{"compound": "amorphous SiO2 surface bearing 4.1 OH groups per nm²", "system": "reaction O-H* + Ir(MeCp)(chd) → O-Ir(chd)* + MeCpH (Ir(MeCp)(chd) = (1,3-cyclohexadiene)(methylcyclopentadienyl)iridium), A = 1.45 nm², P = 10 Pa", "method": "transition-state theory on r²SCAN+rVV10", "remark": "this method missed its lab check on sticking probabilities; a lower path may exist; one patch of a glass that a learned potential made; the slab has a lower form", "log10 of the net rate per site in s⁻¹, ignoring competing reactions (150 °C)": -9.2, "log10 of the net rate per site in s⁻¹, ignoring competing reactions (250 °C)": -7.6, "log10 of the net rate per site in s⁻¹, ignoring competing reactions (350 °C)": -6.5, "log10 of the net rate per site in s⁻¹, ignoring competing reactions (450 °C)": -5.7}
{"compound": "bare (111) face of copper", "system": "full inhibitor layer of diethyl disulfide (bound by Et2S2 → 2 C2H5S*), 1.48 nm² supercell, coverage of 2.7 molecules/nm²", "method": "r²SCAN+rVV10", "mean length of the S-Cu bonds to the surface [Å]": 2.31, "mean Bader charge of a molecule's largest adsorbed fragment [e]": -0.40, "change in the cell's dipole moment from the uninhibited surface (positive if its positive end points outward) [e Å]": 1.32}